Formula	Symmetry	System	Functional	Remark	Result	measured
Mn5WHf4	P4/mmm	-	PET-OMat-S (machine-learned potential)	-	elastic tensor component C44 52.17 GPa; Poisson's ratio (Voigt–Reuss–Hill average) 0.316; polycrystalline longitudinal elastic wave velocity v_l 4.426 km s⁻¹; shear sound speed (polycrystalline) 2.296 km s⁻¹; Debye temperature from elastic constants 308.4 K	-
Sn2Cd2MgSe5	R-3m	R-3m order with 20% unlike pairs	optPBE-vdW	doubtful: it includes the strain energy of another functional's geometry	energy per atom referenced to the R3m-ordered phase with 20% unlike pairs 0.051 meV/atom	-
In2Ru8Sc5Zr	P2/m	-	HSE06	-	mean density of states in a window of roughly ±0.4 eV centred on E_F 0.449 states/eV per atom	-
Sn3CdPb2S6	C2/m	-	WC	-	formation energy from the elements -0.58 eV atom⁻¹	-
Sn2SiGe2	R3m	+2.4% biaxial strain in the (0001) plane, other dimensions held	GFN1-xTB (tight binding)	-	energy relative to the unstrained structure 10.95 meV/atom; avg. in-plane stress (+ = tension) 2.520 GPa	-
MnCdSi	P4/nmm	-	r²SCAN	not the ground state	mean atomic volume 17.1 Å³/atom	-
BaB2HfO6	R-3	-	rSCAN	-	m_h* (harmonic average over directions) 2.872 m₀	-
Bi2O2Se	I4/mmm	-0.75% uniaxial strain along [100]	PBEsol	-	theoretical energy gap 0.42 eV	-
CdCr2C	Cm	spins 120° spiral	r²SCAN	doubtful	mean atomic volume 13.0 Å³/atom	-
Nb2Ru2C3	C2/m	+2% biaxial strain in the (010) plane, other dimensions held	r²SCAN	-	mean density of states in a window of roughly ±0.2 eV centred on E_F 0.382 states/eV per atom; energy relative to the unstrained structure 14.01 meV/atom; avg. in-plane stress (+ = tension) 9.069 GPa	-
C6H6N2O4Se	Cc	-	SevenNet-0+D3(BJ) (machine-learned potential)	-	Hill-averaged shear modulus G_H 6.77 GPa; E_Hill 17.63 GPa; Poisson's ratio (Voigt–Reuss–Hill average) 0.301	-
RuPd3Co2Si3	Amm2	-	rVV10	-	mean density of states in a window of roughly ±0.2 eV centred on E_F 0.799 states/eV per atom; spin polarization P close to the Fermi level -38.92 %; largest local spin magnetic moment μ_spin 0.906 μB	-
Zn4GeSb3	Pm-3m	on the lattice of Au4GeSb3	PBEsol	-	average nearest-neighbor distance 2.795 Å; mean distance between the zinc site and the 6 closest atoms 2.795 Å	-
Pd2B	Pnnm	-1.6% uniaxial strain along [010]	PET-OMat-S (machine-learned potential)	-	energy relative to the unstrained structure 0.897 meV/atom; uniaxial stress (tension positive) -1.379 GPa	-
MoTaC2	P-6m2	+2.25% shear strain between [0001] and [11-20]	LAK	-	mean density of states in a window of roughly ±0.2 eV centred on E_F 0.502 states/eV per atom; mean carrier speed at the Fermi energy 3.715 10⁵ m/s	-
MnFe2PdNi2	P4mm	-	PBEsol	-	bulk modulus B 177 GPa	-
Hf3SrBa2O9	Cmmm	-	WC	doubtful: it includes the strain energy of another functional's geometry	formation energy from the elements -3.46 eV atom⁻¹	-
MgCu3	Pm-3m	-	optB86b-vdW	-	mean atomic volume 13.1 Å³/atom	-
RhNi7	Fm-3m	-	PET-OMat-S (machine-learned potential)	without LO-TO splitting	highest optical phonon frequency at Γ 299 cm^-1	-
Al6N5As	R3	-0.5% biaxial strain in the (0001) plane	HSE06	-	mean atomic volume 11.9 Å³/atom	-
Mo3W2Ta3	Pmmm	+2% biaxial strain in the (001) plane	PBEsol	-	optical reflectance for 589 nm light 52.31 %; index of refraction at 193 nm 1.028	-
Zr6SnBi2	P-62m	-	HSE06	-	theoretical energy gap 0.00 eV	-
PuSe	Pm-3m	-	SevenNet-l3i5 (machine-learned potential)	-	polycrystalline longitudinal elastic wave velocity v_l 3.164 km s⁻¹; shear sound speed (polycrystalline) 1.884 km s⁻¹; Debye temperature from elastic constants 215.5 K	-
NiZr2SbP	P6_3/mmc	on the lattice of Zr2NiAsP	vdW-DF3-opt2	doubtful	mean density of states in a window of roughly ±0.2 eV centred on E_F 0.342 states/eV per atom	-
ScGeBiTe4	-	two-dimensional structure, +1.5% biaxial strain in its plane	HSEsol	-	theoretical minimum direct band gap 1.178 eV	-
Cd6ZnTe7	R3m	-	MACE-MPA-0 (machine-learned potential)	-	formation energy from the elements -0.48 eV atom⁻¹	-
Ag6Au2As	Immm	on the lattice of Au2Ag6Sb	PBEsol	-	bulk modulus B 98 GPa	-
W3TiS7Se	P3m1	-	r²SCAN+D3(BJ)	-	ρ_calc 6.763 g/cm^3; average nearest-neighbor distance 2.419 Å; unit-cell parameter a 3.219 Å; cell parameter along the c axis 24.70 Å; mean distance between the titanium site and the 6 closest atoms 2.402 Å	-
Pt2CoSc3	P4/mmm	-0.75% biaxial strain in the (001) plane	SCAN	doubtful	net magnetic moment μ 0.16 μ_B/atom	-
3R-GaAgO2	-	-	GLLB-SC	-	theoretical minimum direct band gap 2.816 eV	GaAgO2 (β, cristobalite structure, Pna21): band gap = 2.18 eV
Cr3TiC2N2	C2/m	on the lattice of HfCr3C2N2	HSE06	-	theoretical energy gap 0.00 eV	-
AlTaF5	Immm	-	RPA@r²SCAN	doubtful: a missing or small moment may come from starting with too little spin, or none	formation energy from the elements -2.67 eV atom⁻¹	-